dissociation of adsorbed N2H4 into adsorbed NH2NH and H on (CH3)3CN-precovered Mo(110) (2.9 (CH3)3CN per nm²), surface cell area 1.75 nm² by harmonic transition-state theory on rev-vdW-DF2 (remark: this method missed its lab check on clean surfaces' barriers; any barrier to entering the layer is left out) → log10 of the reaction probability per collision from the gas (300 °C, if the layer doesn't block it) 0.0
the reaction N2H4* → 2 NH2* on Ir(111) precovered with 1.2 (EtCp) per nm², 1.61 nm² cell by harmonic transition-state theory on optB88-vdW//rev-vdW-DF2 (remark: the same calculation in rev-vdW-DF2 missed its lab check on clean surfaces' barriers; any barrier to entering the layer is left out) → log10 of the reaction probability per collision from the gas (300 °C, if the layer doesn't block it) 0.0
reaction Ru(CH2CHCHCH2)(PhEt)* → Ru(cyclo[C(CH2CH2)CHCHCHCHCH])(CH2CHCHCH2)* + H* on Ru(10-15) precovered with 1.2 PhEt per nm², 1.69 nm² cell, PhEt: ethylbenzene by harmonic transition-state theory on RPBE//rev-vdW-DF2 (remark: the barrier may be too high, as the path starts above the reactants' lowest state; may be too fast, as any rise to the separated fragments isn't counted) → log10 of the reaction probability per collision from the gas (300 °C, if the layer doesn't block it) -5.2
the reaction RhF6* → RhF5* + F* on Rh(111) precovered with 5.0 C2H5 per nm², 1.01 nm² cell by harmonic transition-state theory on r2SCAN+rVV10//rev-vdW-DF2 (remark: the same calculation in rev-vdW-DF2 missed its lab check on clean surfaces' barriers; any barrier to entering the layer is left out; the slab's lower magnetic state isn't used; may be too fast, as any rise to the separated fragments isn't counted) → log10 of the reaction probability per collision from the gas (300 °C, if the layer doesn't block it) 0.0